Computed values

Task: estimate the LAK on r2SCAN geometries result for an O atom (bonded to 2 In and 1 Ga; to 3 In and 1 Ga without the defect; 2.87 Å from the defect) at an O vacancy holding one H (charge -1; as H on metal; the missing O was bonded to 2 In and 1 Ga; nearest metals In at 1.6 Å, In at 2.0 Å, In at 2.9 Å, In at 3.5 Å and Ga at 3.5 Å) in amorphous InGaZnO4 with a low mass density of 5.24 g cm⁻³ (remark: such values missed their lab check; a learned potential made the glass; metals trap two of the electrons, and in HSE06 such forms are almost never as stable as charge +1).
Answer: oxygen-17 quadrupolar coupling C_Q 4.08 MHz